At the r²SCAN+U, scaled to measurement level, CaSc2O4 (Fd-3m) shows a r²SCAN+U emission energy E_em of Mn²⁺ of 2.60 eV.

According to r²SCAN+U, scaled to measurement, CdKI₃ (C2/c) has a r²SCAN+U emission energy E_em of Mn²⁺ of 2.31 eV.

At the r²SCAN+U, scaled to measurement level, B1 magnesia shows a r²SCAN+U emission energy E_em of Mn²⁺ of 1.67 eV.

According to r²SCAN+U, scaled to measurement, ZnMg₂SeS₂ (Cmc2₁) has a r²SCAN+U emission energy E_em of Mn²⁺ of 2.34 eV.

According to r²SCAN+U, scaled to measurement, perovskite calcium hafnate has a r²SCAN+U emission energy E_em of Mn²⁺ of 2.11 eV.

According to r²SCAN+U, scaled to measurement, Ta₄Ca₃O₁₂F₂ (R3̄m) has a r²SCAN+U emission energy E_em of Mn²⁺ of 1.92 eV.

According to r²SCAN+U, scaled to measurement, calcium-ferrite-type CaGa₂O₄ (Pnma) has a r²SCAN+U emission energy E_em of Mn²⁺ of 2.23 eV.

At the r²SCAN+U, scaled to measurement level, ordered Cd₀.₂₅Zn₀.₇₅S (P4̄3m) (ion: Mn2+, site: Zn) shows a r²SCAN+U emission energy E_em of Mn²⁺ of 2.218 eV.

At the r²SCAN+U, scaled to measurement level, GaZn₃AgS₅ (P1) shows a r²SCAN+U emission energy E_em of Mn²⁺ of 2.16 eV.

At the r²SCAN+U, scaled to measurement level, tricalcium silicate (Ca₃SiO₅) (P6₃mc) shows a r²SCAN+U emission energy E_em of Mn²⁺ of 1.78 eV.

At the r²SCAN+U, scaled to measurement level, zinc silicofluoride (ZnSiF₆) (R3̄) shows a r²SCAN+U emission energy E_em of Mn²⁺ of 2.23 eV.

At the r²SCAN+U, scaled to measurement level, Mg2TeO5 (Cmcm) (remark: relaxed in a mixed state, so perhaps too high) shows a r²SCAN+U emission energy E_em of Mn²⁺ of 1.93 eV.

At the r²SCAN+U, scaled to measurement level, Be₂MgSe₃ (Cc) shows a r²SCAN+U emission energy E_em of Mn²⁺ of 2.16 eV.

At the r²SCAN+U, scaled to measurement level, Pt₃CaBa₂O₆ (Fmmm) shows a r²SCAN+U emission energy E_em of Mn²⁺ of 1.84 eV.

At the r²SCAN+U, scaled to measurement level, AlSr₃O₄F (I4/mcm) shows a r²SCAN+U emission energy E_em of Mn²⁺ of 1.85 eV.

According to r²SCAN+U, scaled to measurement, MgAgF₃ (R3̄c) has a r²SCAN+U emission energy E_em of Mn²⁺ of 2.00 eV.

At the r²SCAN+U, scaled to measurement level, Ca₂TlCl₅ (Cmcm) shows a r²SCAN+U emission energy E_em of Mn²⁺ of 1.93 eV.

According to r²SCAN+U, scaled to measurement, trirutile-type magnesium tantalate has a r²SCAN+U emission energy E_em of Mn²⁺ of 1.80 eV.

According to r²SCAN+U, scaled to measurement, tetragonal strontium molybdate has a r²SCAN+U emission energy E_em of Mn²⁺ of 2.20 eV.

According to r²SCAN+U, scaled to measurement, MgBa₂B₆O₁₂ (R3̄) has a r²SCAN+U emission energy E_em of Mn²⁺ of 1.99 eV.

According to r²SCAN+U, scaled to measurement, ordered MgTe₀.₂₅Se₀.₅S₀.₂₅ (P4̄m2) has a r²SCAN+U emission energy E_em of Mn²⁺ of 2.23 eV.

At the r²SCAN+U, scaled to measurement level, Ti₃Ca₂O₈ (C2/m) shows a r²SCAN+U emission energy E_em of Mn²⁺ of 1.81 eV.

At the r²SCAN+U, scaled to measurement level, ordered Mg₀.₈Zn₀.₂O (C2/m) shows a r²SCAN+U emission energy E_em of Mn²⁺ of 1.68 eV.

At the r²SCAN+U, scaled to measurement level, GaCaLiF₆ (P3̄1c) shows a r²SCAN+U emission energy E_em of Mn²⁺ of 2.36 eV.

According to r²SCAN+U, scaled to measurement, CaYBiSe4 (Pnma) (ion: Mn2+) has a r²SCAN+U emission energy E_em of Mn²⁺ of 2.039 eV.

According to r²SCAN+U, scaled to measurement, scheelite-type calcium molybdate (I4₁/a) has a r²SCAN+U emission energy E_em of Mn²⁺ of 2.24 eV.

According to r²SCAN+U, scaled to measurement, 6H-rubidium magnesium fluoride has a r²SCAN+U emission energy E_em of Mn²⁺ of 2.13 eV.

At the r²SCAN+U, scaled to measurement level, rock-salt CaO (Fm-3m) shows a r²SCAN+U emission energy E_em of Mn²⁺ of 2.02 eV.

According to r²SCAN+U, scaled to measurement, magnesium antimonate (MgSb₂O₆) (P3̄1m) has a r²SCAN+U emission energy E_em of Mn²⁺ of 2.16 eV.

At the r²SCAN+U, scaled to measurement level, GaCd₂LiS₄ (Pmn2₁) shows a r²SCAN+U emission energy E_em of Mn²⁺ of 2.31 eV.

At the r²SCAN+U, scaled to measurement level, TiCa₆O₈ (Fm3̄m) shows a r²SCAN+U emission energy E_em of Mn²⁺ of 1.92 eV.

At the r²SCAN+U, scaled to measurement level, MgSrAs₂O₇ (P2₁/c) shows a r²SCAN+U emission energy E_em of Mn²⁺ of 1.79 eV.